Crystal & Case & Theory & Remark & Arrhenius activation energy of molecular desorption (250 °C) [eV] & Log10 of the rate constant of molecular desorption in s⁻¹ (150 °C) & Log10 of the rate constant of molecular desorption in s⁻¹ (250 °C) \\
\hline
methylated a-SiO2 representing SiOCH, with surface densities of 2.8 nm⁻² for Si-CH3 and 1.4 nm⁻² for OH & MoO2Br2 adsorbed, 1.45 nm² cell & transition-state theory on rev-vdW-DF2//r2SCAN+rVV10 & not checked against measurements; one patch of a glass that a learned potential made; the slab may have a lower form & 0.51 & 11.3 & 12.5 \\